First-principles data

formula, space group, system, functional, remark, result
monoclinic Ti₇C₂N₅, "C2/m, no. 12", "C2/m-ordered, unlike-pair fraction 43%", PBEsol, -, density of states N(E) averaged over approximately EF ± 0.4 eV 0.341 states/eV per atom; total energy with respect to the C2/m configuration with 52% unlike-atom pairs 3.559 meV atom⁻¹
monoclinic ordered Sn₀.₅Ge₀.₅S₀.₅Se₀.₅, "Pm, no. 6", -, rev-vdW-DF2, -, average electron effective mass 0.31 mₑ
hexagonal Na₂PbSnO₄, "P-6m2, no. 187", under 5 GPa, PBE, -, computed Eg 0.00 eV
orthorhombic Pb₂SbNbO₆, "Amm2, no. 38", "(001) biaxial strain, ε∥ = +2.4%, ε⊥ = 0", r2SCAN, doubtful, average electron effective mass 0.64 mₑ